Calculated properties

r²SCAN run on TiHg (P4/mmm) finished: titanium 3d density of states at the Fermi energy per eV per titanium atom = 1.10, mercury 5d density of states at the Fermi energy per eV per mercury atom = 0.035